Calculated properties

Ta16Ba13O48 in Fm-3m, No. 225, species: H2 O2 by r2SCAN => −ΔE_rxn for H2 uptake 0.52 eV per molecule, first-step gravimetric H2 capacity 0.07 %, −ΔE_rxn for O2 uptake 9.13 eV per molecule, first-step gravimetric O2 capacity 1.2 %
Ru2Cr2La3SrO12 in P1, No. 1, species: H2 by r2SCAN => −ΔE_rxn for H2 uptake 1.61 eV per molecule, first-step gravimetric H2 capacity 0.30 %